1. a-HfO2 with 6.7 OH per nm², modified by swapping OH for Br at 6.7 per nm², recoil ejection of HfBr3 from the surface, kick along the outward normal to the group HfBr3 as a whole with ligands that it shared with its neighbours, which has 2 Hf-O and 1 Br-Hf bonds to the surface and whose Hf lies 2.07 Å below the highest atom, 1.19 nm² cell at 0 K, one trajectory after a recoil of 10.58 eV, the departing fragment being the kicked atoms with any ligands that hung on them, less any that have broken away: r²SCAN molecular dynamics (remark: a learned potential made the glass) vertical rise of the escaping fragment at 236.04 fs 3.53 angstrom, vertical rise of the escaping fragment at 281.03 fs 4.01 angstrom
2. fluorinated anatase TiO2(101), with 5.2 terminal F and 5.2 bridging F per nm², recoil ejection of TiF from the surface, kick along the outward normal to the group TiF as a whole with ligands that it shared with its neighbours, which has 5 Ti-O and 1 F-Ti bonds to the surface and whose Ti lies 2.80 Å below the highest atom, 1.16 nm² cell at 0 K, one trajectory after a recoil of 24.8 eV, the departing fragment being the kicked atoms with any ligands that hung on them, less any that have broken away: r²SCAN molecular dynamics vertical rise of the escaping fragment at 58.51 fs 3.51 angstrom, vertical rise of the escaping fragment at 73.94 fs 4.05 angstrom, vertical rise of the escaping fragment at 89.27 fs 4.52 angstrom, vertical rise of the escaping fragment at 109.56 fs 5.02 angstrom, vertical rise of the escaping fragment at 130.07 fs 5.52 angstrom
3. NH2- and NH-bearing amorphous Si3N4 in reconstructed form, with HF added at 3.4 per nm², recoil ejection of Si from the surface, kick along the outward normal to the Si atom and not to its ligands, which has 3 Si-N and 1 Si-F bonds to the surface or its ligands and lies 2.02 Å below the highest atom, 1.16 nm² cell at 0 K, one trajectory after a recoil of 19.0 eV, the departing fragment being the kicked atoms with any ligands that hung on them, less any that have broken away: r²SCAN molecular dynamics (remark: a learned potential made the glass) vertical rise of the escaping fragment at 11.15 fs 0.53 angstrom, vertical rise of the escaping fragment at 23.89 fs 1.03 angstrom, vertical rise of the escaping fragment at 38 fs 1.52 angstrom, vertical rise of the escaping fragment at 54.08 fs 2.01 angstrom, vertical rise of the escaping fragment at 72.73 fs 2.52 angstrom, vertical rise of the escaping fragment at 91.89 fs 3.02 angstrom
4. wurtzite-phase ZnO (10-10), bare prior to replacing O with 2 F (6.0 per square nanometre), recoil ejection of ZnF from the surface, kick along the outward normal to the group ZnF as a whole with ligands that it shared with its neighbours, which has 1 Zn-O, 2 Zn-F and 1 F-Zn bonds to the surface and whose Zn lies 0.75 Å below the highest atom, 1.34 nm² cell at 0 K, one trajectory after a recoil of 12.09 eV, the departing fragment being the kicked atoms with any ligands that hung on them, less any that have broken away: r²SCAN molecular dynamics (remark: may be off, as the trajectory didn't conserve energy well) vertical rise of the escaping fragment at 95.9 fs 3.52 angstrom, vertical rise of the escaping fragment at 121.77 fs 4.03 angstrom, vertical rise of the escaping fragment at 156.18 fs 4.53 angstrom
5. α-cristobalite SiO2(101) with 4.9 F per nm², then modified (O replaced by 2 F: 0.6 per nm²), recoil ejection of SiF2 from the surface, kick along the outward normal to the group SiF2 as a whole, which has 2 Si-O bonds to the surface and whose Si lies 1.00 Å below the highest atom, 1.63 nm² cell at 0 K, one trajectory after a recoil of 17.87 eV, the departing fragment being the kicked atoms with any ligands that hung on them, less any that have broken away: r²SCAN molecular dynamics vertical rise of the escaping fragment at 7.52 fs 0.53 angstrom, vertical rise of the escaping fragment at 15.42 fs 1.01 angstrom, vertical rise of the escaping fragment at 26.15 fs 1.51 angstrom, vertical rise of the escaping fragment at 43.38 fs 2.01 angstrom, vertical rise of the escaping fragment at 78.43 fs 2.52 angstrom
6. monolayer of MoS2, then modified (S replaced by Cl: 2.9 per nm²), recoil ejection of MoCl from the surface, kick along the outward normal to the group MoCl as a whole with ligands that it shared with its neighbours, which has 4 Mo-S, 1 Mo-Cl and 2 Cl-Mo bonds to the surface and whose Mo lies 1.90 Å below the highest atom, 1.40 nm² cell at 0 K, one trajectory after a recoil of 14.76 eV, the departing fragment being the kicked atoms with any ligands that hung on them, less any that have broken away: r²SCAN molecular dynamics vertical rise of the escaping fragment at 12.87 fs 0.58 angstrom, vertical rise of the escaping fragment at 25.24 fs 1.04 angstrom, vertical rise of the escaping fragment at 40.58 fs 1.51 angstrom, vertical rise of the escaping fragment at 60.83 fs 2.06 angstrom, vertical rise of the escaping fragment at 78.66 fs 2.52 angstrom, vertical rise of the escaping fragment at 100.09 fs 3.03 angstrom
7. Cl/Cu(100) at a coverage of 7.9 atoms/nm², recoil ejection of Cu from the surface, kick along the outward normal to the Cu atom, which has 8 Cu-Cu and 2 Cu-Cl bonds to the surface and lies 1.66 Å below the highest atom, 1.01 nm² cell at 0 K, one trajectory after a recoil of 6.237 eV, the departing fragment being the kicked atoms with any ligands that hung on them, less any that have broken away: r²SCAN molecular dynamics vertical rise of the escaping fragment at 107.72 fs 3.52 angstrom, vertical rise of the escaping fragment at 136.91 fs 4.06 angstrom, vertical rise of the escaping fragment at 163.32 fs 4.56 angstrom, vertical rise of the escaping fragment at 189.18 fs 5.07 angstrom